Q: What does r2SCAN meta-GGA give for the SnIrSe (001) surface [P21, no. 4] (remark: may be polar)?
A: The specific surface energy is 1.02 J/m².

Task: estimate the r2SCAN meta-GGA result for the Zn4Se3S (210) surface [P-43m, no. 215].
Answer: specific surface energy 0.77 J/m²

Task: estimate the r2SCAN meta-GGA result for the TmAuAl2 (132) surface [Cmcm, no. 63].
Answer: specific surface energy 1.37 J/m²

Task: estimate the r2SCAN meta-GGA result for the LuNiGa2 (170) surface [Cmcm, no. 63] (no spin).
Answer: specific surface energy 1.56 J/m²

Q: What does r2SCAN meta-GGA give for the (0001) surface of Li8Pb3 [R-3m]?
A: The specific surface energy is 0.49 J/m².

Task: estimate the r2SCAN meta-GGA result for the Ta8B11 (120) surface [Imm2, no. 44].
Answer: specific surface energy 3.14 J/m²

Task: estimate the r2SCAN+rVV10 result for the (010) surface of CsSbI4 [C2/c].
Answer: specific surface energy 0.13 J/m²

Q: What does r2SCAN+rVV10 give for the Ba7B4S13 (010) surface [C2/c, no. 15]?
A: The specific surface energy is 0.37 J/m².